Measurements on ZrBe2 (P6/mmm) find a density of 4.429 g/cm³ (X-ray density). We ran r2SCAN+rVV10 on ZrBe2 (P6/mmm, hexagonal) and found that its density is 4.45 g/cm³, its cohesive energy is 4.77 eV/atom and its states at Fermi level is 0.557 per eV per atom.
We ran r2SCAN meta-GGA on Ra7Ba25O32(11-23) (R-3m, rhombohedral) and found that its surface energy is 0.6 J/m².
When Lu2OCl4 (Pnna) is calculated with r2SCAN meta-GGA, the volume is 27 Å³ per atom.
We ran r2SCAN+U+rVV10 on NaCrF6(101) (P-1, triclinic) and found that its ionization potential is 8.7 eV.
Measurements on AlO(OH) (diaspore, Pnma) find a density of 3.4 g/cm³ (specific gravity). We ran r2SCAN+rVV10 on boehmite (AlO(OH)) (Cmc2_1, orthorhombic) and found that its density is 3.14 g/cm³, its energy above competing phases is 14 meV/atom and its cohesive energy is 5.48 eV/atom.
We ran r2SCAN+rVV10 on the (010) surface of AlSI (Pca21) and found that its ionization potential is 6.6 eV.
We ran r2SCAN meta-GGA on Tl2MgB4O10 (P2_1/c, monoclinic) and found that its energy of formation is -2.1 eV per atom.
We ran the study of a defect (r2SCAN+rVV10, against HSE06's band edges) on the point defect H_i in Se4S (P3_221, trigonal) and found that its defect's formation energy in mid-gap, under the growth that favours it is 1.63 eV.
We ran G0W0 from r2SCAN on Cs2BeI4 (P2_1/m, monoclinic) and found that its theoretical band gap by G0W0 is 6.24 eV.
We ran HSE06 hybrid DFT on calcite-type InBO3 (R-3c) and found that its complexity factor of the electrons in HSE06 is 1, its electron mass in HSE06, in the lightest direction is 0.41 mₑ, its electron mass in HSE06, in the heaviest direction is 0.64 mₑ, its assured complexity factor of the electrons in HSE06 is 1, its assured density-of-states mass of the electrons in HSE06 is 0.47 mₑ and its least vertical distance from the electrons' band to the next, near its edge, in HSE06, up to 5 eV is 3.43 eV.
We ran r2SCAN meta-GGA on Ce8Pt2ZrO20 (Cmmm, orthorhombic) and found that its density is 7.81 g/cm³, its cohesive energy is 6.67 eV/atom and its states at Fermi level is 0.353 per eV per atom.
When MgMnO4 (P-1, triclinic) is calculated with r2SCAN meta-GGA, the bulk modulus is 62 GPa.